Simulation summary

compound & symmetry & system & functional & remark & magnetic moment [μB/atom] \\
\hline
CrFeSb₄ (110) surface & #10 & 8.3 Å film & PBEsol & - & 0.56 \\
Fe₂HfF₈ (110) surface & #121 & 7.0 Å film & SOGGA & - & 0.73 \\
CuRhCo₁₂Pd₂ & #44 & - & BEEF-vdW & - & 1.37 \\
DyCuSn & P63mc & - & HSE06 & - & 1.68 \\
CoPd₃Ni₃ (11-20) surface & #160 & 3.9 Å film & PBEsol & - & 0.77 \\
Ni₅Cu (101) surface & #123 & 4.8 Å film & PBEsol & - & 0.55 \\
rocksalt PuSb (001) surface & - & 15.3 Å film & PBEsol+SOC & - & 2.34 \\
V₄SbSe₈ (001) surface & #216 & 10.2 Å film & HISS & - & 0.61 \\
Ag₂PbMnCl₆ (11-20) surface & #148 & 13.3 Å film & BEEF-vdW & - & 0.50 \\
Mn₂IrO₄ & #65 & - & PBEsol & - & 1.26 \\
FeOsAl₄ & #26 & - & r2SCAN & - & 0.19 \\
Fe₄IrAl₅ (110) surface & #123 & 4.1 Å film & HSE06 & - & 1.12 \\
Hf₅Co₄Pd (101) surface & #123 & 9.2 Å film & HSE06 & - & 0.48 \\
TiNi₈ (100) surface & #139 & 7.4 Å film & PBEsol & - & 0.35 \\
MnFe₁₁Pt₄Pd₂Ni₂ & #107 & - & PBEsol & - & 1.69 \\
CoPd3 & R-3m & (11-20) surface, 8.1 Å film & PBEsol & - & 0.75 \\
NbMnAs & #189 & - & r2SCAN & not the ground state & 1.16 \\
Sr₂CoReO₆ (010) surface & #14 & 8.3 Å film & PBEsol & not the ground state; doubtful & 0.20 \\
Ti₃Ag₂Al & #123 & - & HSEsol & - & 0.52 \\
Mn₃Cu₄Ge₂ & #189 & - & PBEsol & - & 1.00 \\
IrCo₆Ni₅ (001) surface & #71 & 5.2 Å film & PBEsol & - & 1.22 \\
Na₂Cu₂CrTe₄ (010) surface & #12 & 7.9 Å film & HSE06 & - & 0.33 \\
Sc₃FeC₄ (100) surface & #71 & 5.0 Å film & HSE06 & - & 0.48 \\
WCo₈ & #139 & - & r²SCAN+rVV10 & - & 1.39 \\
Ca₂MnBiO₆ & #12 & - & PBEsol & not the ground state & 0.27 \\
RuCo₂Cu (100) surface & #119 & 7.0 Å film & rev-vdW-DF2 & - & 1.18 \\
Zr₂TiZn₃ & - & (101) slab, about 12 Å thick ({310} on the underlying cubic axes), with Cd for the outermost Zn & PBEsol & doubtful: the cells may be in different spin or electronic states, so their differences needn't come from the stated change & 0.11 \\
NiSbO₂ (110) surface & #20 & 8.8 Å film & TM & - & 0.26 \\
Ti2FeCoSb2 & I-42d & (110) surface, 8.3 Å film & GAM & - & 0.16 \\
NbCo₆Al₅ (010) surface & #65 & 18.3 Å film & r2SCAN & - & 0.22 \\
Zr₂CoS₄ (010) surface & #8 & 5.4 Å film & HSE06 & - & 0.26 \\
UCu₂P₂ (11-20) surface & #164 & 5.8 Å film & HSE06 & - & 0.40 \\